DFT results

Within phonons alone in PBEsol, at 300 K, Sc<sub>4</sub>SiSe<sub>3</sub> (I4/mmm, no. 139) is found to have an electron mean free path at room temperature of 7.6 nm.

Within phonons alone in r²SCAN, at 300 K, Pd<sub>2</sub>Y<sub>3</sub> (R-3, no. 148) is found to have an electron mean free path at room temperature of 1.3 nm.

W<sub>3</sub>Si<sub>4</sub> (I4/mmm, no. 139) was studied in the Boltzmann equation for a metal (on r²SCAN's electron-phonon coupling, with PBEsol's spin-orbit correction), where its electron mean free path at room temperature equals 16.8 nm, its phonon contribution to the electrical resistivity at room temperature equals 23.63 micro-ohm cm, its ρ(300 K) for 8 nm × 8 nm wire (r2SCAN, SOC-corrected where applicable) equals 42.7 micro-ohm cm, its Drude relaxation time at room temperature (r2SCAN, with any spin-orbit correction) equals 31.9 fs, its ρ<sub>max</sub>/ρ<sub>min</sub> over directions (r2SCAN, SOC-corrected where applicable) equals 1.48 and its lowest principal value of ρ<sub>e</sub>-ph at room temperature from r2SCAN with any correction for spin-orbit interaction equals 18.53 micro-ohm cm.

La2AlSi3 (Imm2) was studied in phonons alone in r²SCAN, at 300 K, where its electron mean free path at room temperature equals 10.0 nm and its phonon contribution to the electrical resistivity at room temperature equals 22.55 micro-ohm cm.

Pd<sub>2</sub>BaAs<sub>2</sub> (P4/mmm, no. 123) was studied in phonons alone in PBEsol, at 300 K, where its electron mean free path at room temperature equals 6.2 nm.

Ta<sub>2</sub>Si (I4/mcm, no. 140) was studied in the Boltzmann equation for a metal (on r²SCAN's electron-phonon coupling, with PBEsol's spin-orbit correction), where its electron mean free path at room temperature equals 6.6 nm, its phonon contribution to the electrical resistivity at room temperature equals 39.43 micro-ohm cm, its ρ(300 K) for 8 nm × 8 nm wire (r2SCAN, SOC-corrected where applicable) equals 46.6 micro-ohm cm, its Drude relaxation time at room temperature (r2SCAN, with any spin-orbit correction) equals 14.5 fs, its ρ<sub>max</sub>/ρ<sub>min</sub> over directions (r2SCAN, SOC-corrected where applicable) equals 1.52 and its lowest principal value of ρ<sub>e</sub>-ph at room temperature from r2SCAN with any correction for spin-orbit interaction equals 30.48 micro-ohm cm. Experiment gives it a resistivity of 124 μΩ cm (293 K).

AlTc<sub>2</sub> (I4/mmm, no. 139) was studied in phonons alone in r²SCAN, at 300 K, where its electron mean free path at room temperature equals 9.7 nm and its ρ<sub>ph</sub>(300 K) from r2SCAN with any SOC correction equals 14.26 micro-ohm cm.

Within phonons alone in PBEsol, at 300 K, Mo<sub>2</sub>VC<sub>2</sub> (R-3m, no. 166) is found to have an electron mean free path at room temperature of 4.0 nm.